Simulation summary

crystal & space group & theory & remark & structural energy difference relative to the C2 form [meV/atom] \\
\hline
SiO2 & I41/amd & BLYP+D4 & - & 104.5 \\
BAlN2 & P-4m2 & r²SCAN & doubtful: it includes the strain energy of another functional's geometry & 108.9 \\
HfTi & R-3m & TPSS & doubtful: it includes the strain energy of another functional's geometry & 90.72 \\
3C-carborundum & - & rSCAN & doubtful: it includes the strain energy of another functional's geometry & -818.8 \\